Compound, Space group, Method, Result
BaSm2FeS5, I4/mcm, DFT (r2SCAN), nearest neighbours (Fe–S) 2.26 Å; nearest neighbours (Sm–S) 2.76 Å; nearest neighbours (Ba–S) 3.36 Å
CaCu2ZnGa, Imm2, DFT (r2SCAN), nearest neighbours (Cu–Ga) 2.39 Å; nearest neighbours (Cu–Zn) 2.42 Å; nearest neighbours (Ca–Cu) 3.20 Å
Rb₂LaYTe₄, "P2/m, #10", r²SCAN+rVV10, nearest neighbours (Y–Te) 3.12 Å; nearest neighbours (La–Te) 3.22 Å; nearest neighbours (Rb–Te) 3.59 Å
C₂₇H₄₁NO₈S, "P1, #1", r²SCAN+rVV10, nearest neighbours (H–N) 1.02 Å; nearest neighbours (C–H) 1.08 Å; nearest neighbours (C–O) 1.21 Å; nearest neighbours (C–C) 1.34 Å; nearest neighbours (O–S) 1.49 Å
MnRhSb₆, "C2/m, #12", r²SCAN+rVV10, nearest neighbours (Rh–Sb) 2.62 Å; nearest neighbours (Mn–Sb) 2.67 Å
La₂Mg₁₆Zn, "R3m, #160", DFT (r2SCAN), nearest neighbours (Mg–Zn) 2.93 Å; nearest neighbours (Mg–Mg) 2.95 Å; nearest neighbours (La–Zn) 3.35 Å; nearest neighbours (La–Mg) 3.61 Å
La₅Ni₅Zn₂, "C2/m, #12", DFT (r2SCAN), nearest neighbours (Ni–Ni) 2.50 Å; nearest neighbours (Ni–Zn) 2.50 Å; nearest neighbours (La–Ni) 2.79 Å
Zn₃B₇O₁₃Cl boracite, -, DFT (r2SCAN), nearest neighbours (B–O) 1.37 Å; nearest neighbours (Zn–O) 2.01 Å; nearest neighbours (Zn–Cl) 2.49 Å
In₂CrF₆, "P-1, #2", r²SCAN+U, nearest neighbours (Cr–F) 1.98 Å; nearest neighbours (In–F) 2.06 Å
Sr₃Ni₂In₃, "C2/m, #12", DFT (r2SCAN), nearest neighbours (Ni–Ni) 2.51 Å; nearest neighbours (Ni–In) 2.57 Å; nearest neighbours (Sr–Ni) 2.89 Å; nearest neighbours (Sr–In) 3.42 Å
C13H14O5, P21, r²SCAN+rVV10, nearest neighbours (H–O) 0.98 Å; nearest neighbours (C–H) 1.08 Å; nearest neighbours (C–C) 1.39 Å; nearest neighbours (C–O) 1.40 Å
Tl₂PbGeCl₆, "C2/m, #12", r²SCAN+rVV10, nearest neighbours (Ge–Cl) 2.63 Å; nearest neighbours (Pb–Cl) 2.84 Å; nearest neighbours (Tl–Cl) 3.20 Å
Sc3Cu4Sn2, P-62m, DFT (r2SCAN), nearest neighbours (Cu–Cu) 2.55 Å; nearest neighbours (Sc–Cu) 2.63 Å; nearest neighbours (Cu–Sn) 2.68 Å
Pt2RhSb, P4/mmm, DFT (r2SCAN), nearest neighbours (Pt–Pt) 2.79 Å; nearest neighbours (Rh–Sb) 2.79 Å
K₅Pu₃O₁₂, "P-62m, #189", DFT (r2SCAN), nearest neighbours (Pu–O) 1.86 Å; nearest neighbours (K–O) 2.71 Å
BaNiAuP, "P4/nmm, #129", DFT (r2SCAN), nearest neighbours (Ni–P) 2.25 Å; nearest neighbours (Au–Au) 2.77 Å; nearest neighbours (Ba–P) 3.27 Å